Task: estimate the r2SCAN with spin–orbit coupling result for p-type conduction in elpasolite Rb2NaYF6 (remark: The holes are so heavy that they may hop rather than move in bands, which the calculation assumes).
Answer: 300 K Seebeck coefficient when doped to 1e+18 carriers per cubic centimeter 834 μV K⁻¹, 300 K Seebeck coefficient when doped to 1e+19 carriers per cubic centimeter 636 μV K⁻¹, 300 K Seebeck coefficient when doped to 1e+20 carriers per cubic centimeter 437 μV K⁻¹ and 300 K Seebeck coefficient when doped to 1e+21 carriers per cubic centimeter 237 μV K⁻¹

Q: What does r2SCAN with spin–orbit coupling give for conduction-band electrons in monoclinic LiSbS2 in C2/c (remark: The undoped crystal's own electrons and holes change the coefficient by 10 μV/K or more up to 10¹⁸ per cm³ at 600 K and up to 10¹⁹ at 900 K, and the second set's often at heavier doping and lower temperature too. Those values hang on the gap, and on giving electrons and holes the same relaxation time. r2SCAN usually makes a gap too narrow. HSE06 gives these bands a gap of 0.92 eV)?
A: The 300 K Seebeck coefficient when doped to 1e+18 carriers per cubic centimeter is -530 μV K⁻¹, the 300 K Seebeck coefficient when doped to 1e+19 carriers per cubic centimeter is -334 μV K⁻¹, the 300 K Seebeck coefficient when doped to 1e+20 carriers per cubic centimeter is -156 μV K⁻¹ and the 300 K Seebeck coefficient when doped to 1e+21 carriers per cubic centimeter is -40 μV K⁻¹.